| crystal | space group | case | functional | remark | result |
|---|---|---|---|---|---|
| second transition state in the aqueous cleavage of the Si-O bond of Si((CH2)3NH2)(OH)2-OSiH3 (a cluster model of a low-k film or a silane's monolayer) by F⁻ | - | 3 further explicit waters, etchant at 1 mol/L, associative path; at this point: Si-O breaks | ωB97M-V/SMD//B3LYP-D4 | - | Wiberg bond index of the Si–O bond to the leaving group 0.22; IAO charge on the central Si atom 1.82 e; leaving-oxygen IAO charge -1.04 e |
| Si vacancy with added 2 H near the interface of SiO2 on Si(001) (model 3) | - | 3.4 Å deep in Si, measured from interface 1 | HISS | one site in one model; includes a wider rearrangement of the stack; the same calculation in HSE06 missed its lab check | thermodynamic transition level ε(+2/0) relative to the Si valence band maximum 0.13 eV |
| amorphous In-Ga-Zn-O (In:Ga:Zn = 1:3:6) | - | Zn atom (bonded to 4 O at 1.93 to 2.08 Å), undefected host, quenched structure no. 4 | r2SCAN | such values missed their lab check; a learned potential made the glass | ⁶⁷Zn NMR quadrupolar coupling parameter C_Q 18.8 MHz; EFG tensor asymmetry 0.15 |
| the aqueous cleavage of the Si-N bond of Si(NH2)2F-NHSiH3 (a cluster model of silicon nitride) by H3PO4 | - | 4 further explicit waters, etchant at 1 mol/L, associative path | ωB97M-V/SMD//B3LYP-D4 | this method missed its lab check; probably overstates the barrier, as another protonated group would leave first; ωB97M-V's Si-N barriers are far below those from measured etch rates | gas-phase ΔEel part of the activation Gibbs energy at 25 °C 58.9 kJ mol⁻¹; continuum solvation contribution to ΔG‡ at 25 °C -18.0 kJ mol⁻¹; ZPE part of the Gibbs barrier (25 °C) -4.0 kJ mol⁻¹; thermal enthalpy term ΔH‡_therm of the Gibbs energy of activation at 25 °C 1.0 kJ mol⁻¹; −TΔS contribution to ΔG‡ at 25 °C -3.3 kJ mol⁻¹ |
| LiAg2Al | Fm-3m | r2SCAN structure | HSE06 + Boltzmann transport with a constant mean free path | the same calculation in r2SCAN missed its lab check | low-field Hall coefficient R0 at T = 295 K 0.606 ×10⁻¹⁰ m³/C |
| bare Mo(110) surface against a hydroxylated ZrO2(-111) surface of the monoclinic phase, with 4.5 bridging OH per nm² | - | initial uptake of MoCl5 after the inhibitor 3-hexyne (100 Pa; a full layer wherever it stays), partial pressure of the precursor: 10 Pa | transition-state theory on optB88-vdW//r²SCAN+rVV10 (no better than guessing on published processes) | r2SCAN+rVV10 missed its lab check on sticking probabilities; first steps on ideal surfaces, not a film's selectivity; this approach missed its lab check on selectivity; uptake on Mo(110) is rough; uptake on ZrO2 is rough | decadic logarithm of the uptake rate ratio r(Mo(110))/r(ZrO2) at 250 °C -0.8 |
| hydroxylated (0001) surface of α-Al2O3 with a bridging OH density of 15.3 nm⁻² | - | Al atom (bonded to C and 2 Cl, and to O of the surface) of intact adsorbed AlMeCl2, θ = 0.73 nm⁻² | PBEsol ΔSCF on r²SCAN+rVV10 geometries | not checked against measurements | core-level Al 2p3/2 binding-energy shift (relative to Al bonded to C and 2 Cl in gaseous AlMeCl2) -2.87 eV |
| Si0.5Ge0.5(100)-(2×1):H (1 H per dimer atom) | - | reaction Ge2H6 → GeH3* + GeH3* (opening one of the surface's Si-Ge bonds), surface cell area 1.22 nm², p = 10 Pa | transition-state theory on rev-vdW-DF2//r²SCAN+rVV10 | this method missed its lab check on sticking probabilities; a lower path may exist; one random arrangement of the alloy; the product can fall back, so it assumes a further step that takes 1 s; with estimated vibrations | lg(r_net / s⁻¹) per site, competing pathways excluded, T = 150 °C -26.4; lg(r_net / s⁻¹) per site, competing pathways excluded, T = 250 °C -23.8; lg(r_net / s⁻¹) per site, competing pathways excluded, T = 350 °C -22.0; lg(r_net / s⁻¹) per site, competing pathways excluded, T = 450 °C -20.7 |